Calculated properties

Experimentally, unstrained WC (P-6m2) has a band gap of 0 eV (a metal, no gap). At the HSE06 hybrid DFT level, hexagonal tungsten carbide (space group P-6m2, #187) (ε_biax = -3% in the (11-20) plane) shows a calculated band gap of 0.00 eV.

According to HSE06 hybrid DFT, triclinic NaAgCdSiS2Se2 (space group P1, #1) has a calculated band gap of 2.18 eV.